Computed values

r2SCAN on HSE06 geometries run on quartz (SiO2) (P3221, no. 154), vacancy–Hf complex (V_O–Hf_Si), charge +1, spin 1/2, about C1 symmetry, nucleus: O with 2 Si at 1.58 to 1.64 Å, 1.58 Å from the atom with the most spin (remark: this charge is never the stable one) finished: quadrupole coupling eQVzz/h of ¹⁷O = -5.03 MHz, net spin on the atom (in its Voronoi cell) = 0.074 electrons
HSE06 run on monoclinic HfO2 (P21/c, no. 14), Ti on the Hf site, charge -2, spin 1, about C1 symmetry, nucleus: O with 3 Hf at 2.10 to 2.18 Å and 1 Ti at 2.25 Å, 2.25 Å from the atom with the most spin (remark: the sign means little, as η is near 1) finished: quadrupole coupling eQVzz/h of ¹⁷O = -0.65 MHz, field-gradient asymmetry η = 0.91